Calculated properties

Ba₁₀Ru₂O₁₃ in Cmmm / r²SCAN / density ρ 6.27 g/cm^3 / atomisation energy per atom 5.25 eV atom⁻¹ / total DOS at the Fermi energy 0.062 per eV per atom